ZnAs₂F₁₂ [P-1]; PET-MAD-S 1.6+D3(BJ) (machine-learned potential) (remark: without LO-TO splitting); highest Γ-point phonon frequency: 770 cm-1
MgSiO3 post-perovskite [Cmcm], Co substituting for Mg, 1 in 6; revPBE0; calculated widest band gap in the vicinity of the Fermi level: 5.852 eV; calculated ε(lowest unoccupied) − ε(highest occupied): 5.852 eV; cell spin magnetic moment: 3 μB; largest local spin magnetic moment μ_spin: 2.703 μB; vs expt.: undoped MgSiO3 (enstatite, Pbca): band gap 8.8 eV (300 K, normal-incidence specular reflectance)
IrRh₃ [Pmmm]; DFT (LDA); ΔEf: 0.0 eV atom⁻¹
zinc-blende MgSe [F-43m]; DFT-PBEsol; mean atomic volume: 26 A^3/atom
SnS₂ [Fd-3m], gold dopant on a tin site, 12.5% Au; DFT-HSE06 (remark: doubtful); calculated widest band gap in the vicinity of the Fermi level: 0.728 eV; vs expt.: undoped SnS2 (hexagonal, P-3m1): band gap 2.22 eV (300 K)
CuInTe2 [Pmn21], neutral Cu-on-Te antisite (next to 3 Cu and 1 In), 32-atom cell; DFT-r2SCAN; largest atomic shift in the host crystal: 2.752 Å
Ag₃Al, (11-20) film, about 9 Å thick, with Au for the outermost Ag; DFT-PBEsol; workfunction: 4.8 eV
CV₂ [P-3m1], bismuth dopant on a vanadium site, 16.7% Bi; mBEEF; density of states within about 0.4 eV of the Fermi energy: 0.556 states/eV per atom
La2Ni3CuAs4 [P-4m2], Au substituting for Cu, 1 in 4; DFT-PBEsol; density of states within about 0.4 eV of the Fermi energy: 0.389 states/eV per atom
SnBiSe₃ [P2₁/m], (010) facet, 8.1 Å film; DFT-r2SCAN; conduction band minimum below the vacuum level: 4.1 eV
La₃AuAl₃Si₂ [P-62m], (10-10) facet, 6.2 Å film; MACE-MPA-0 (machine-learned potential); surface energy per unit area: 0.9 J m⁻²
Pd₈AuIn₂ [C2/m], (001) facet, 18.1 Å film; DFT-HSE06; calculated E_gap: 0.0 eV